Computed values

Formula	Case	Theory	Remark	Result
non-crystalline In–Ga–Zn oxide with [In]:[Ga]:[Zn] = 1:1:4	O atom (neighbours Zn at 1.92 Å (which has 4 O), Zn at 1.97 Å (4 O), Zn at 2.03 Å (3 O), Zn at 2.04 Å (4 O); 3.44 Å from the defect) at an O vacancy (charge 0; the missing O was bonded to 4 Zn; nearest metals Zn at 1.6 Å, Zn at 1.9 Å, Zn at 1.9 Å, Zn at 3.0 Å and In at 3.6 Å)	LAK on r²SCAN geometries	such values missed their lab check; a learned potential made the glass; the sign means little, as η is near 1	¹⁷O C_Q -0.96 MHz; electric field gradient asymmetry parameter 0.84
amorphous InGaO_x (In/Ga = 2/1)	O atom (bonded to 2 In and 1 Ga; to 2 In and 2 Ga without the defect; 2.08 Å from the defect) at an O vacancy with one H 2.6 Å away (charge -1; as H on metal; the missing O was bonded to 2 In and 1 Ga; the metals nearest to the vacant site are In at 1.4 Å, In at 1.9 Å, Ga at 2.2 Å, In at 3.4 Å and In at 3.4 Å)	HSE06 on r²SCAN geometries	such values missed their lab check; a learned potential made the glass; metals trap two of the electrons, and in HSE06 such forms are almost never as stable as charge +1	¹⁷O C_Q 4.78 MHz
non-crystalline In–Ga–Zn oxide with [In]:[Ga]:[Zn] = 10:1:1	O atom (bonded to 3 In and 1 Zn; 3.38 Å from the defect) at an O vacancy holding one H (charge +1; as H on metal; the missing O was bonded to 4 In; nearest metals In at 2.1 Å, In at 2.1 Å, In at 2.5 Å, In at 2.9 Å and Zn at 3.7 Å)	LAK on r²SCAN geometries	such values missed their lab check; a learned potential made the glass	¹⁷O C_Q -1.57 MHz
amorphous InZnO_x (In/Zn = 1/2)	O atom (bonded to 2 In and 2 Zn at 2.04 to 2.21 Å), pristine structure from quench run 4	HSE06 on r²SCAN geometries	such values missed their lab check; a learned potential made the glass	¹⁷O C_Q 2.01 MHz
amorphous InGaO_x (In/Ga = 3/1)	O atom (bonded to 2 In and 1 Ga; 3.62 Å from the defect) at interstitial H (charge -1; as H on metal; nearest metals In at 1.9 Å, In at 1.9 Å, In at 2.4 Å, In at 3.1 Å and In at 3.2 Å)	r2SCAN	such values missed their lab check; a learned potential made the glass; usually not the lowest form at this charge	¹⁷O C_Q 5.02 MHz; electric field gradient asymmetry parameter 0.71
amorphous InGaO_x (In/Ga = 1/5)	O atom (bonded to 3 Ga; 1.75 Å from the defect) at an O vacancy holding two H (charge +2; as one H on metal and a hydroxyl; the missing O was bonded to 3 Ga; nearest metals Ga at 1.9 Å, Ga at 2.2 Å, Ga at 2.3 Å, In at 3.5 Å and Ga at 3.7 Å)	HSE06 on r²SCAN geometries	such values missed their lab check; a learned potential made the glass	¹⁷O C_Q 5.70 MHz
amorphous GaZnO_x (Ga/Zn = 1/5)	O atom (bonded to 1 Ga and 2 Zn; 3.00 Å from the defect) at an O vacancy with one H 2.3 Å away (charge -1; as H on metal; the missing O was bonded to 1 Ga and 3 Zn; the metals nearest to the vacant site are Zn at 1.3 Å, Ga at 1.5 Å, Zn at 2.0 Å, Zn at 2.4 Å and Zn at 3.5 Å)	r2SCAN	such values missed their lab check; a learned potential made the glass; metals trap two of the electrons, and in HSE06 such forms are almost never as stable as charge +1	¹⁷O C_Q 3.80 MHz; electric field gradient asymmetry parameter 0.06
non-crystalline In–Ga–Zn oxide with [In]:[Ga]:[Zn] = 1:4:1	O atom (bonded to 3 Ga and 1 Zn; 2.86 Å from the defect) at interstitial H (charge +1; as a hydroxyl; nearest metals Ga at 2.5 Å, Ga at 2.5 Å, Ga at 2.8 Å, Ga at 2.8 Å and In at 3.0 Å)	r2SCAN	such values missed their lab check; a learned potential made the glass	¹⁷O C_Q 1.22 MHz; electric field gradient asymmetry parameter 0.62
amorphous InGaZnO4 (cooled at 270 K/ps)	O atom (bonded to 2 Ga and 1 Zn; 2.33 Å from the defect) at an O vacancy with one H 2.7 Å away (charge -1; as H on metal; the missing O was bonded to 1 In, 1 Ga and 1 Zn; the metals nearest to the vacant site are In at 1.3 Å, Ga at 1.6 Å, Zn at 2.7 Å, In at 3.1 Å and Ga at 3.4 Å)	LAK on r²SCAN geometries	such values missed their lab check; a learned potential made the glass; metals trap two of the electrons, and in HSE06 such forms are almost never as stable as charge +1	¹⁷O C_Q 3.46 MHz
non-crystalline In–Ga–Zn oxide with [In]:[Ga]:[Zn] = 4:1:1	O atom (bonded to 3 In and 1 Ga; to 2 In and 1 Ga without the defect; 3.03 Å from the defect) at interstitial H (charge -1; as a hydroxyl; nearest metals In at 2.5 Å, In at 2.7 Å, In at 2.8 Å, In at 3.2 Å and In at 3.3 Å)	LAK on r²SCAN geometries	such values missed their lab check; a learned potential made the glass; metals trap two of the electrons, and in HSE06 such forms are almost never as stable as charge +1; includes a lasting rearrangement of the glass	¹⁷O C_Q -1.46 MHz
non-crystalline In–Ga–Zn oxide with [In]:[Ga]:[Zn] = 5:1:3	O atom (bonded to 2 In and 1 Ga; 3.46 Å from the defect) at an O vacancy with one H 2.4 Å away (charge -1; as H on metal; the missing O was bonded to 2 In, 1 Ga and 1 Zn; the metals nearest to the vacant site are In at 1.5 Å, In at 1.8 Å, Zn at 2.6 Å, Ga at 2.9 Å and Zn at 3.7 Å)	r2SCAN	such values missed their lab check; a learned potential made the glass; it may ionize in a larger cell; metals trap two of the electrons, and in HSE06 such forms are almost never as stable as charge +1	¹⁷O C_Q 5.52 MHz; electric field gradient asymmetry parameter 0.60
amorphous InZnO_x (In/Zn = 2/1)	O atom (bonded to 3 In and 1 Zn; 3.82 Å from the defect) at an O vacancy (charge +2; the missing O was bonded to 3 In and 1 Zn; nearest metals In at 2.3 Å, In at 2.5 Å, In at 2.6 Å, In at 2.8 Å and Zn at 2.9 Å)	LAK on r²SCAN geometries	such values missed their lab check; a learned potential made the glass; includes a lasting rearrangement of the glass	¹⁷O C_Q 2.34 MHz